Relaxed structures from a DFT study of these cases:
- an O vacancy with added F near the interface of amorphous Al2O3 on amorphous SiO2
- an O vacancy near the interface of amorphous Al2O3 on amorphous SiO2

They can include metastable forms and reference structures, such as a clean host or a free molecule. Learned potentials proposed many of the starting structures, and made any amorphous part.

A periodic cell (Al52FO147Si35, charge +1), relaxed in r2SCAN:
235
Lattice="11 0 0 0 11 0 0 0 24.3453" pbc="T T T"
Al 5.233 1.069 0.118
Al 2.496 3.1 0.179
Al 6.242 3.976 0.187
Si 9.029 5.382 0.248
O 4.388 8.874 0.155
O 1.035 2.14 0.348
O 3.343 6.22 0.441
O 2.548 10.619 0.413
O 4.027 2.247 0.486
Al 1.049 0.41 0.75
Al 10.541 3.026 0.847
O 7.795 4.492 0.772
O 8.497 8.646 0.877
O 9.339 1.836 1.081
Al 10.105 7.83 1.274
O 9.545 6.198 1.609
O 2.152 8.231 1.555
O 5.281 0.317 1.719
O 2.698 3.758 1.845
O 5.632 3.929 1.84
Al 4.497 9.708 1.832
Al 2.623 6.544 1.986
F 6.661 6.443 2.083
Al 4.223 3 2.179
O 10.983 3.701 2.432
O 0.847 0.041 2.498
Al 8.575 1.409 2.534
O 5.836 8.73 2.537
Al 7.577 9.201 2.47
O 10.772 8.675 2.56
O 7.616 10.935 2.677
O 1.286 5.754 2.844
Al 1.506 9.345 2.835
Al 10.32 5.284 2.935
Al 7.059 4.28 2.964
O 3.288 9.958 3.118
O 7.186 2.372 3.172
Al 1.601 3.944 3.238
Al 6.02 0.984 3.283
O 3.823 6.742 3.388
Al 5.652 7.035 3.377
O 8.705 4.601 3.595
O 4.477 2.108 3.67
O 8.471 8.349 3.713
Al 0.443 1.035 3.905
O 9.715 1.465 3.876
O 1.697 2.255 4.006
O 6.108 5.304 4.135
Al 10.374 8.081 4.235
O 10.245 6.343 4.33
O 1.154 8.62 4.447
O 2.897 4.329 4.51
Al 3.894 10.418 4.697
O 5.589 10.901 4.658
Al 3.188 5.996 4.926
Al 3.216 2.507 5.013
O 6.103 7.762 5.123
Al 9.364 2.432 5.325
Al 9.148 5.229 5.3
O 10.74 3.502 5.357
Al 7.941 8.288 5.415
O 0.333 10.99 5.38
O 3.039 0.661 5.611
O 3.556 8.917 5.568
Al 6.29 5.873 5.769
O 8.017 10.097 5.803
O 9.862 8.538 5.928
O 8.245 3.657 5.968
O 7.983 6.505 6.039
Al 1.891 8.434 5.984
O 4.504 6.274 6.192
O 2.017 6.694 6.214
Al 6.522 10.906 6.221
Al 9.722 10.447 6.273
Al 1.623 0.231 6.563
O 9.499 1.268 6.618
Al 4.756 8.179 6.594
O 3.493 3.102 6.716
O 10.233 5.506 6.733
O 6.497 1.51 6.792
Al 10.921 3.948 7.02
O 6.014 4.531 6.973
Al 7.05 3.086 7.131
O 5.882 9.48 7.082
O 1.663 9.599 7.336
Al 4.325 4.581 7.457
O 1.23 1.519 7.67
O 1.466 4.269 7.708
Al 9.741 6.8 7.741
Al 1.792 5.974 7.894
O 10.05 10.493 8.057
Al 10.457 1.302 8.262
Al 2.448 2.845 8.268
O 10.051 3.094 8.334
O 3.977 8.66 8.315
O 3.46 5.814 8.476
O 0.394 6.948 8.512
O 8.736 8.075 8.48
O 8.674 5.657 8.804
O 7.307 3.297 8.936
Al 2.473 9.357 8.948
Al 5.653 9.414 8.867
O 4.228 3.55 9.019
Al 8.903 9.695 9.111
O 7.259 10.282 9.21
Al 8.931 3.988 9.367
Al 7.733 6.992 9.455
O 6.163 7.796 9.612
O 5 10.925 9.629
O 1.865 2.715 9.95
Al 5.801 3.591 9.868
O 2.411 10.824 9.933
O 10.796 0.993 10.108
Al 3.643 5.276 10.25
O 1.675 5.428 10.26
Al 0.658 6.883 10.293
O 1.915 8.184 10.262
Al 6.614 0.513 10.412
O 5.555 5.212 10.466
O 9.49 9.813 10.726
O 8.235 1.149 10.785
Al 1.538 1.194 10.787
O 9.775 4.092 10.898
Si 9.601 0.359 11.112
O 5.852 2.306 11.08
Al 3.988 10.768 11.08
O 7.748 6.706 11.172
O 3.977 6.83 11.173
O 10.282 7.213 11.224
Al 1.412 3.91 11.314
Al 5.828 6.889 11.261
Si 2.896 7.952 11.622
O 3.247 4.098 11.708
O 3.633 9.294 11.915
O 5.776 10.844 11.882
O 3.032 0.921 12.058
O 0.868 2.285 12.186
O 7.544 3.902 12.153
Si 9.024 7.017 12.186
Si 9.121 4.217 12.383
O 10.086 0.549 12.643
Si 6.391 2.881 12.561
O 0.843 4.858 12.698
O 1.909 7.306 12.71
O 5.995 7.688 12.826
O 9.196 5.672 13.064
O 8.569 8.199 13.179
Si 10.695 1.913 13.285
O 5.273 3.789 13.309
Si 3.666 3.979 13.294
Si 6.062 0.181 13.445
O 9.642 3.104 13.397
O 6.847 1.616 13.46
Si 1.605 5.94 13.581
Si 3.201 1.06 13.695
Si 7.066 8.359 13.82
O 3.063 2.645 14.009
O 3.054 5.286 14.046
O 4.63 0.459 14.135
O 6.855 9.964 14.1
O 2.126 0.194 14.527
O 0.057 1.633 14.823
O 0.682 6.445 14.791
O 7.056 7.698 15.298
Si 1.03 0.645 15.634
Si 0.027 6.523 16.244
O 0.262 10.402 16.285
O 9.82 5.465 16.48
O 10.429 7.996 16.562
O 1.74 1.462 16.82
Si 6.881 7.823 16.889
O 1.189 6.186 17.297
O 5.429 7.201 17.267
O 7.094 9.409 17.331
Si 10.721 9.352 17.384
O 7.855 6.77 17.647
O 8.234 1.177 17.675
Si 8.868 5.529 17.791
O 8.195 4.032 17.925
O 3.142 8.063 17.905
O 1.381 3.699 18.083
Si 7.962 10.575 18.118
O 9.435 9.926 18.172
Si 1.662 2.132 18.264
O 3.464 5.484 18.271
Si 4.239 6.931 18.292
Si 1.862 5.215 18.37
Si 8.03 2.555 18.589
O 0.769 9.047 18.575
O 3.077 1.988 19.039
Si 2.313 8.925 18.972
O 2.966 10.392 19.003
O 9.764 5.979 19.087
O 0.567 1.323 19.21
O 6.515 2.318 19.159
O 7.188 10.78 19.551
O 1.259 5.571 19.847
O 4.753 7.133 19.835
Si 3.278 0.657 19.935
O 9.049 2.582 19.886
Si 6.306 1.027 20.129
O 4.791 0.593 20.401
Si 10.751 5.855 20.357
O 2.471 8.198 20.413
Si 0.617 1.024 20.821
Si 3.821 7.59 21.085
O 2.177 0.693 21.16
O 10.084 4.697 21.249
Si 9.702 3.153 21.262
O 10.833 7.129 21.38
O 10.631 10.848 21.427
O 6.796 1.485 21.568
O 0.076 2.346 21.576
O 4.544 8.819 21.872
O 3.55 6.429 22.148
O 8.682 2.921 22.512
Si 0.155 7.903 22.733
O 9.51 8.898 22.766
Si 7.684 1.707 22.85
O 1.548 8.662 22.871
Si 9.903 10.583 22.858
O 8.493 0.318 23.094
O 6.788 8.615 23.188
Si 5.31 9.303 23.181
O 2.67 4.208 23.255
O 5.446 10.877 23.275
Si 3.724 5.423 23.424
O 5.248 4.862 23.473
O 8.441 6.551 23.572
Si 8.217 8.145 23.665
O 6.624 2.195 24.044
O 10.831 10.625 24.133
O 10.228 4.421 24.183
O 10.898 7.316 24.181
Al 2.532 8.946 24.296

A periodic cell (Al52FO147Si35, charge +1), relaxed in r2SCAN:
235
Lattice="11 0 0 0 11 0 0 0 24.3453" pbc="T T T"
Al 2.524 8.25 0.088
Al 5.278 0.91 0.192
Al 2.481 2.904 0.174
O 3.013 6.261 0.224
Al 6.157 3.889 0.309
Si 8.957 5.001 0.346
O 4.436 8.516 0.324
O 1.1 1.849 0.41
O 3.983 2.035 0.555
O 2.603 10.059 0.605
Al 1.154 0.069 0.749
Al 10.532 2.664 0.868
O 9.291 1.537 1.14
O 7.745 4.226 1.111
O 8.05 8.167 1.225
F 5.942 6.274 1.305
Al 9.83 7.758 1.325
O 9.746 5.989 1.449
O 1.913 7.827 1.719
O 5.194 0.116 1.784
O 2.654 3.721 1.799
Al 4.228 9.599 1.808
Al 2.432 6.124 1.95
O 5.55 3.758 1.959
Al 4.126 2.849 2.244
O 10.936 3.456 2.384
O 0.781 10.759 2.478
Al 8.529 1.165 2.604
O 10.561 8.534 2.613
Al 7.33 8.999 2.749
O 5.627 8.458 2.75
O 7.512 10.733 2.765
Al 10.345 5.088 2.94
Al 5.397 6.657 2.867
Al 1.391 9.074 2.892
Al 7.135 4.032 2.961
O 1.185 5.447 2.99
O 7.154 2.177 3.204
O 3.682 6.327 3.224
O 3.16 9.708 3.219
Al 5.947 0.816 3.319
Al 1.49 3.607 3.269
O 8.769 4.371 3.597
O 4.433 1.913 3.689
Al 0.401 0.741 3.897
O 9.695 1.262 3.923
O 1.695 1.909 3.892
O 6.324 5.503 3.89
O 8.305 8.28 4.002
O 10.134 6.24 4.242
Al 10.207 7.957 4.329
O 2.775 3.986 4.464
O 1.012 8.448 4.519
Al 3.875 10.19 4.748
O 5.563 10.726 4.686
Al 3.013 5.679 4.828
Al 3.176 2.257 5.032
Al 9.458 2.32 5.34
O 10.899 3.318 5.326
Al 9.125 5.144 5.283
O 0.278 10.797 5.436
O 3 0.451 5.623
Al 6.213 5.858 5.731
Al 7.868 8.151 5.746
O 3.554 8.711 5.67
O 4.407 5.638 5.836
O 8.381 3.576 5.968
O 7.986 6.323 5.954
Al 1.866 8.237 6.009
O 6.087 7.665 6.089
O 9.818 8.301 6.122
O 7.982 9.98 6.054
O 1.985 6.5 6.166
Al 6.514 10.954 6.236
Al 9.696 10.375 6.405
Al 1.594 0.068 6.604
O 6.565 1.595 6.599
O 9.531 1.191 6.673
O 3.55 2.88 6.706
O 10.284 5.439 6.668
Al 4.736 8.415 6.929
Al 0 3.899 6.967
O 6.12 4.519 6.998
Al 7.147 3.099 7.115
Al 4.358 4.481 7.279
O 5.615 9.899 7.253
O 1.668 9.441 7.372
Al 9.809 6.844 7.603
O 1.268 1.4 7.683
O 1.562 4.171 7.655
Al 1.855 5.873 7.921
Al 2.519 2.743 8.249
O 10.101 10.443 8.15
Al 10.509 1.273 8.303
O 10.134 3.074 8.312
O 3.581 5.83 8.336
O 0.442 6.915 8.443
O 8.749 8.075 8.472
O 3.99 8.709 8.546
O 8.722 5.652 8.726
O 7.387 3.244 8.925
O 4.263 3.569 8.977
Al 2.424 9.348 9.028
Al 5.694 9.572 9.004
Al 8.918 9.667 9.195
Al 9.002 4 9.315
O 7.309 10.357 9.306
Al 7.743 6.955 9.387
O 6.216 7.871 9.586
O 5.039 0.094 9.696
Al 5.859 3.614 9.803
O 1.916 2.686 9.931
O 2.412 10.834 9.963
O 10.818 1.003 10.148
Al 3.739 5.28 10.125
O 1.746 5.417 10.096
Al 0.664 6.847 10.225
O 1.887 8.165 10.297
O 5.635 5.252 10.372
Al 6.654 0.625 10.491
Al 1.559 1.203 10.819
O 9.511 9.828 10.801
O 8.281 1.196 10.901
O 9.81 4.115 10.862
O 5.907 2.383 11.082
O 7.779 6.714 11.12
O 4.001 6.816 11.114
Al 4.016 10.812 11.103
Si 9.636 0.376 11.172
Al 1.488 3.931 11.247
Al 5.858 6.938 11.196
O 10.311 7.228 11.166
Si 2.938 7.944 11.603
O 3.296 4.132 11.662
O 3.705 9.284 11.831
O 5.792 10.915 11.926
O 3.051 0.928 12.088
Si 9.05 7.044 12.132
O 0.923 2.342 12.189
O 7.594 3.961 12.171
Si 9.177 4.256 12.354
Si 6.427 2.962 12.568
O 0.887 4.965 12.555
O 10.178 0.573 12.683
O 6.014 7.78 12.735
O 2 7.37 12.765
O 9.256 5.715 13.025
O 8.587 8.219 13.134
Si 10.757 1.962 13.296
O 5.304 3.883 13.289
Si 3.693 4.018 13.258
O 9.709 3.157 13.382
Si 6.096 0.248 13.481
O 6.847 1.7 13.493
Si 1.618 5.98 13.545
Si 3.24 1.087 13.718
Si 7.08 8.42 13.75
O 3.122 2.678 13.992
O 3.04 5.29 14.029
O 6.926 10.026 14.079
O 4.66 0.481 14.185
O 2.151 0.223 14.528
O 0.646 6.432 14.741
O 0.096 1.681 14.842
O 6.978 7.736 15.213
Si 1.059 0.669 15.638
Si 10.952 6.586 16.172
O 0.331 10.409 16.301
O 9.758 5.504 16.401
O 10.335 8.062 16.457
O 1.772 1.48 16.816
Si 6.806 7.899 16.796
O 5.307 7.452 17.224
O 7.106 9.465 17.236
O 1.114 6.373 17.264
Si 10.697 9.361 17.35
O 7.671 6.729 17.505
O 8.155 1.226 17.616
Si 8.775 5.581 17.693
O 1.774 3.891 17.754
O 8.181 4.059 17.949
Si 1.878 2.347 18.139
O 3.202 8.541 18.101
O 9.432 10.011 18.104
Si 7.949 10.618 18.052
Si 1.818 5.396 18.308
Si 4.198 7.283 18.348
O 3.357 5.889 18.384
Si 7.987 2.565 18.584
O 0.666 8.961 18.587
O 3.305 2.002 18.827
O 9.671 6.218 18.902
O 6.498 2.315 19.228
Si 2.141 9.067 19.192
O 0.753 1.926 19.254
O 7.202 10.769 19.502
O 2.434 10.593 19.576
O 1.002 5.419 19.734
O 9.015 2.494 19.87
O 4.781 7.371 19.881
Si 3.274 0.895 20.004
Si 6.291 0.964 20.12
Si 10.521 5.887 20.227
O 4.774 0.46 20.284
O 2.35 8.12 20.518
Si 0.821 1.746 20.873
O 9.499 4.881 20.979
Si 3.75 7.529 21.119
O 2.406 1.546 21.248
Si 9.492 3.312 21.195
O 10.72 6.983 21.387
O 10.982 0.514 21.46
O 6.662 1.298 21.635
O 0.043 2.984 21.558
O 10.016 9.325 21.93
O 3.545 6.189 21.991
O 4.349 8.657 22.12
O 8.447 3.009 22.412
Si 10.8 8.065 22.543
Si 10.155 10.78 22.628
Si 7.657 1.661 22.809
O 8.697 0.437 22.952
O 6.76 8.297 23.229
O 2.554 4.043 23.265
Si 3.586 5.276 23.336
O 1.205 8.094 23.289
Si 5.288 9.04 23.354
O 5.496 10.608 23.464
O 5.076 4.694 23.6
O 8.059 6 23.741
O 9.655 7.853 23.849
Si 7.943 7.593 24.006
O 10.931 10.546 24.006
O 6.602 2.094 24.073
O 10.095 4.029 24.186

A periodic cell (Al52FO147Si35, charge +1), relaxed in r2SCAN:
235
Lattice="11 0 0 0 11 0 0 0 24.3453" pbc="T T T"
Al 5.286 1.02 0.139
Al 2.518 3.057 0.167
Al 6.251 3.877 0.237
O 4.29 8.763 0.176
Si 9.028 5.228 0.346
O 1.084 2.069 0.395
O 4.048 2.192 0.485
O 3.321 6.146 0.479
O 2.632 10.477 0.619
Al 1.108 0.341 0.8
Al 10.559 2.901 0.894
O 7.779 4.391 1.028
F 6.29 6.712 0.956
O 8.19 8.423 0.993
O 9.336 1.744 1.139
Al 9.948 7.827 1.142
O 9.569 6.135 1.625
O 2.033 8.126 1.582
Al 4.226 9.788 1.746
O 5.22 0.285 1.759
O 2.686 3.703 1.852
O 5.6 3.88 1.882
Al 2.549 6.462 1.999
Al 4.202 2.932 2.192
O 10.966 3.633 2.458
O 10.613 8.623 2.503
Al 7.445 9.166 2.544
O 0.783 10.966 2.522
Al 8.548 1.333 2.576
O 5.698 8.673 2.56
O 7.549 10.888 2.734
Al 1.381 9.255 2.835
Al 7.122 4.179 2.901
O 1.256 5.666 2.923
Al 10.337 5.24 2.975
O 7.158 2.313 3.201
Al 1.581 3.844 3.25
O 3.174 9.886 3.174
Al 5.97 0.928 3.318
O 3.678 6.727 3.447
Al 5.405 7.204 3.544
O 8.716 4.52 3.64
O 4.452 2.065 3.701
O 8.323 8.29 3.771
Al 0.411 0.963 3.928
O 9.687 1.406 3.915
O 6.223 5.578 3.863
O 1.686 2.159 3.994
Al 10.242 8.051 4.195
O 10.179 6.32 4.348
O 1.031 8.539 4.432
O 2.854 4.25 4.525
Al 3.821 10.351 4.724
O 5.519 10.836 4.679
Al 3.013 5.932 4.949
Al 3.18 2.435 5.034
O 5.97 7.783 5.231
Al 9.371 2.414 5.34
Al 9.083 5.23 5.32
O 10.779 3.436 5.388
O 0.301 10.936 5.408
Al 7.887 8.274 5.491
O 3.448 8.856 5.599
O 3.003 0.608 5.651
Al 6.217 5.86 5.662
O 9.789 8.54 5.904
O 7.944 10.077 5.861
O 8.249 3.632 5.982
O 7.886 6.472 6.015
Al 1.762 8.387 5.984
O 4.412 6.169 6.118
Al 6.443 10.886 6.247
O 1.919 6.652 6.262
Al 9.668 10.425 6.287
Al 1.582 0.185 6.596
O 9.463 1.242 6.633
O 3.45 3.046 6.725
Al 4.655 8.165 6.654
O 6.442 1.5 6.776
O 5.964 4.471 6.819
O 10.169 5.479 6.752
Al 10.898 3.93 7.035
Al 7.022 3.064 7.105
O 5.778 9.49 7.114
Al 4.292 4.549 7.402
O 1.595 9.548 7.359
O 1.197 1.484 7.688
O 1.444 4.245 7.726
Al 9.73 6.731 7.835
Al 1.777 5.939 7.978
O 10.01 10.464 8.068
Al 10.423 1.275 8.271
Al 2.421 2.81 8.267
O 10.025 3.069 8.345
O 3.92 8.62 8.353
O 3.476 5.802 8.457
O 8.703 8.037 8.485
O 0.364 6.912 8.563
O 8.634 5.622 8.841
O 7.265 3.297 8.904
Al 5.611 9.399 8.892
O 4.221 3.544 8.996
Al 2.415 9.328 8.966
Al 8.869 9.664 9.122
O 7.225 10.25 9.219
Al 8.897 3.946 9.383
Al 7.684 6.966 9.466
O 6.123 7.777 9.617
O 4.97 10.922 9.628
Al 5.776 3.575 9.86
O 2.38 10.799 9.937
O 1.856 2.689 9.951
O 10.778 0.971 10.112
Al 3.649 5.26 10.236
O 1.679 5.409 10.222
Al 0.645 6.856 10.347
O 1.886 8.164 10.282
Al 6.591 0.502 10.408
O 5.548 5.199 10.462
O 8.219 1.146 10.749
O 9.455 9.799 10.736
Al 1.518 1.173 10.792
O 9.767 4.073 10.899
Si 9.575 0.348 11.111
O 5.838 2.295 11.071
Al 3.967 10.755 11.08
O 7.715 6.698 11.182
O 3.958 6.81 11.176
O 10.248 7.2 11.23
Al 1.41 3.886 11.304
Al 5.804 6.878 11.278
Si 2.883 7.937 11.63
O 3.241 4.083 11.693
O 3.622 9.28 11.913
O 5.76 10.835 11.877
O 3.021 0.917 12.043
O 7.54 3.884 12.133
O 0.852 2.269 12.187
Si 8.993 7.006 12.197
Si 9.115 4.205 12.386
O 10.049 0.549 12.642
Si 6.382 2.873 12.55
O 0.831 4.861 12.662
O 1.882 7.29 12.702
O 5.968 7.695 12.827
O 9.174 5.659 13.066
O 8.545 8.196 13.177
Si 10.68 1.899 13.293
O 5.267 3.786 13.294
Si 3.659 3.968 13.283
Si 6.049 0.178 13.441
O 6.839 1.609 13.446
O 9.637 3.1 13.406
Si 1.589 5.922 13.579
Si 3.186 1.052 13.682
Si 7.044 8.361 13.821
O 3.052 2.637 13.995
O 3.044 5.275 14.026
O 4.617 0.46 14.126
O 6.845 9.967 14.093
O 2.104 0.171 14.48
O 0.052 1.611 14.825
O 0.675 6.41 14.793
O 7.033 7.7 15.289
Si 1.028 0.605 15.618
Si 0.01 6.518 16.245
O 0.269 10.348 16.239
O 9.826 5.432 16.465
O 10.368 7.983 16.509
O 1.767 1.379 16.805
Si 6.885 7.845 16.883
O 1.182 6.274 17.316
O 5.425 7.275 17.276
Si 10.708 9.319 17.35
O 7.121 9.43 17.306
O 7.837 6.752 17.6
O 8.232 1.196 17.678
O 1.647 3.746 17.806
Si 8.866 5.531 17.775
O 8.202 4.034 17.956
O 3.223 8.275 17.961
O 9.458 9.951 18.139
Si 7.984 10.588 18.111
Si 1.814 2.199 18.174
Si 1.884 5.251 18.329
O 3.457 5.65 18.32
Si 4.254 7.075 18.335
O 0.74 8.967 18.533
Si 8.042 2.556 18.62
O 3.248 1.963 18.89
O 9.783 6.051 19.013
Si 2.246 8.939 19.053
O 0.702 1.629 19.243
O 6.543 2.309 19.227
O 2.71 10.442 19.326
O 7.234 10.764 19.554
O 1.168 5.336 19.793
O 9.062 2.561 19.914
O 4.794 7.229 19.875
Si 3.312 0.768 19.983
Si 6.344 0.987 20.156
Si 10.714 5.848 20.319
O 4.829 0.525 20.366
O 2.404 8.03 20.389
Si 0.754 1.397 20.864
Si 3.79 7.581 21.104
O 2.332 1.169 21.239
O 9.815 4.831 21.198
Si 9.634 3.259 21.272
O 10.973 7.065 21.321
O 10.849 0.189 21.433
O 6.779 1.379 21.636
O 0.116 2.687 21.595
O 4.374 8.893 21.877
O 3.658 6.403 22.186
O 9.868 9.064 22.406
O 8.609 2.965 22.508
Si 0.079 7.98 22.634
Si 10.094 10.615 22.761
Si 7.748 1.65 22.852
O 1.577 8.556 22.886
O 8.67 0.355 23.06
O 6.545 8.306 23.231
Si 5.194 9.209 23.201
O 2.701 4.168 23.252
Si 3.753 5.379 23.448
O 5.488 10.755 23.38
O 5.275 4.792 23.532
O 8.253 6.291 23.709
O 6.679 2.125 24.087
O 10.729 7.321 24.065
O 10.953 10.623 24.116
O 10.189 4.27 24.225
Si 7.309 7.446 24.313
Al 2.46 8.803 24.321

A periodic cell (Al52FO147Si35, charge +1), relaxed in r2SCAN:
235
Lattice="11 0 0 0 11 0 0 0 24.3453" pbc="T T T"
Al 2.439 8.41 0.014
Al 5.26 0.977 0.15
Si 7.225 7.381 0.114
Al 2.47 2.96 0.15
O 3.007 6.32 0.216
Al 6.14 3.846 0.274
O 4.265 8.687 0.308
O 1.055 1.953 0.402
Si 8.952 5.127 0.367
O 4.025 2.159 0.524
O 2.503 10.288 0.596
Al 1.006 0.2 0.778
Al 10.5 2.781 0.858
O 9.281 1.628 1.136
O 7.701 4.3 1.055
F 6.128 6.603 1.113
Al 9.877 7.733 1.227
O 8.097 8.278 1.18
O 9.532 6.017 1.63
O 5.148 0.189 1.743
O 1.9 7.981 1.659
Al 3.93 9.899 1.666
O 2.627 3.746 1.778
O 5.516 3.935 1.938
Al 2.385 6.273 1.909
Al 4.128 2.959 2.233
O 10.902 3.511 2.411
O 0.678 10.827 2.503
Al 8.511 1.248 2.596
O 10.528 8.507 2.6
O 5.755 8.458 2.808
Al 7.401 9.072 2.781
O 7.495 10.811 2.76
Al 7.13 4.095 2.933
O 1.161 5.529 2.924
Al 1.281 9.136 2.885
Al 10.298 5.125 2.981
Al 5.373 6.78 2.97
O 7.097 2.246 3.124
Al 1.486 3.676 3.219
O 3.66 6.417 3.189
O 3.096 9.806 3.201
Al 5.922 0.862 3.288
O 4.415 1.983 3.656
O 8.731 4.382 3.653
O 6.323 5.581 3.848
Al 0.355 0.826 3.925
O 9.64 1.326 3.949
O 1.666 1.978 3.885
O 8.349 8.334 4.037
O 10.159 6.238 4.318
Al 10.191 7.963 4.329
O 2.757 4.056 4.427
O 0.987 8.494 4.517
Al 3.855 10.245 4.723
O 5.543 10.786 4.668
Al 2.993 5.74 4.814
Al 3.148 2.316 5.008
Al 9.123 5.159 5.336
Al 9.429 2.35 5.394
O 10.875 3.334 5.379
O 0.259 10.852 5.447
O 2.984 0.507 5.605
O 3.546 8.761 5.641
Al 6.21 5.903 5.737
O 4.404 5.68 5.8
Al 7.874 8.185 5.768
O 8.372 3.611 6.027
O 7.971 6.353 5.952
Al 1.854 8.289 6.002
O 6.079 7.707 6.09
O 7.974 10.014 6.065
O 1.982 6.55 6.162
O 9.818 8.322 6.152
Al 6.503 10.995 6.223
Al 9.69 10.4 6.431
Al 1.588 0.119 6.602
O 6.551 1.639 6.579
O 9.508 1.211 6.714
O 3.528 2.937 6.682
O 10.273 5.464 6.724
Al 4.724 8.473 6.913
Al 10.991 3.923 7.011
O 6.101 4.56 6.989
Al 7.115 3.134 7.136
Al 4.343 4.524 7.266
O 5.606 9.949 7.251
O 1.672 9.488 7.365
Al 9.816 6.89 7.633
O 1.264 1.44 7.693
O 1.56 4.213 7.67
Al 1.852 5.916 7.923
O 10.112 10.462 8.173
Al 10.507 1.297 8.33
Al 2.521 2.782 8.253
O 10.127 3.096 8.35
O 3.582 5.867 8.326
O 0.453 6.963 8.46
O 8.744 8.108 8.498
O 3.985 8.741 8.533
O 8.703 5.684 8.744
O 7.363 3.277 8.937
O 4.258 3.595 8.963
Al 2.422 9.381 9.03
Al 5.696 9.605 9.005
Al 8.922 9.699 9.223
Al 8.983 4.032 9.332
O 7.312 10.39 9.31
Al 7.732 6.988 9.406
O 6.209 7.91 9.61
O 5.043 0.121 9.706
Al 5.838 3.64 9.822
O 1.919 2.716 9.935
O 2.418 10.863 9.968
Al 3.736 5.326 10.129
O 1.759 5.453 10.099
O 10.826 1.027 10.169
Al 0.673 6.88 10.244
O 1.892 8.203 10.311
O 5.625 5.284 10.38
Al 6.66 0.651 10.505
Al 1.568 1.234 10.828
O 9.508 9.864 10.83
O 8.287 1.23 10.911
O 9.796 4.151 10.874
O 5.906 2.406 11.098
O 7.772 6.745 11.137
O 4.001 6.854 11.128
Al 4.022 10.838 11.113
Si 9.641 0.412 11.198
Al 5.858 6.969 11.225
O 10.306 7.258 11.166
Al 1.501 3.958 11.25
Si 2.937 7.98 11.623
O 3.307 4.157 11.663
O 3.707 9.317 11.855
O 5.803 10.931 11.936
O 3.056 0.959 12.09
Si 9.05 7.078 12.142
O 0.931 2.378 12.194
O 7.594 3.984 12.195
Si 9.175 4.29 12.37
O 0.894 5.001 12.545
Si 6.432 2.977 12.586
O 10.182 0.619 12.708
O 1.997 7.4 12.78
O 6.018 7.784 12.779
O 9.257 5.751 13.036
O 8.59 8.259 13.136
Si 10.773 2.008 13.313
O 5.307 3.895 13.304
Si 3.698 4.036 13.263
O 9.722 3.2 13.399
Si 6.096 0.261 13.496
O 6.854 1.711 13.504
Si 1.627 5.999 13.552
Si 3.237 1.109 13.723
Si 7.093 8.432 13.784
O 3.117 2.7 13.996
O 3.051 5.313 14.026
O 6.912 10.037 14.109
O 4.658 0.506 14.189
O 2.145 0.234 14.517
O 0.661 6.412 14.759
O 0.14 1.744 14.856
O 7.05 7.744 15.246
Si 1.047 0.662 15.631
Si 10.972 6.546 16.196
O 0.242 10.401 16.197
O 9.785 5.463 16.437
O 10.336 8.019 16.443
Si 6.857 7.873 16.834
O 1.772 1.37 16.868
O 5.379 7.329 17.212
O 1.132 6.313 17.289
Si 10.676 9.353 17.288
O 7.081 9.452 17.289
O 8.172 1.216 17.646
O 7.778 6.763 17.569
Si 8.82 5.551 17.743
O 1.665 3.787 17.77
O 8.163 4.048 17.945
O 3.201 8.373 17.945
O 9.428 9.984 18.085
Si 7.95 10.608 18.081
Si 1.806 2.252 18.194
Si 1.849 5.299 18.295
O 3.411 5.737 18.305
Si 4.221 7.155 18.288
O 0.692 8.976 18.48
Si 7.985 2.566 18.598
O 3.229 2.013 18.935
O 9.727 6.075 18.988
Si 2.185 8.984 19.034
O 6.486 2.311 19.213
O 0.677 1.734 19.272
O 2.575 10.499 19.356
O 7.222 10.782 19.541
O 1.117 5.349 19.756
O 4.771 7.315 19.83
O 9.001 2.538 19.897
Si 3.26 0.793 19.997
Si 6.285 0.976 20.127
O 4.78 0.457 20.305
Si 10.659 5.844 20.286
O 2.356 8.059 20.363
Si 0.717 1.421 20.877
O 9.761 4.812 21.149
Si 3.73 7.545 21.055
O 2.3 1.218 21.267
Si 9.555 3.248 21.254
O 10.91 7.025 21.329
O 10.839 0.165 21.383
O 6.641 1.377 21.632
O 0.012 2.654 21.653
O 3.577 6.241 21.989
O 4.293 8.744 22.005
O 9.805 9.053 22.321
O 8.479 2.998 22.461
Si 10.979 7.951 22.636
Si 10.03 10.601 22.683
Si 7.662 1.658 22.803
O 1.5 8.43 22.931
O 8.613 0.378 22.95
O 2.609 4.084 23.237
Si 3.602 5.345 23.335
Si 5.117 9.142 23.3
O 6.477 8.252 23.385
O 5.373 10.7 23.389
O 5.12 4.819 23.639
O 8.092 6.203 23.806
O 6.608 2.109 24.074
O 10.542 7.325 24.064
O 10.836 10.588 24.063
O 10.097 4.169 24.207
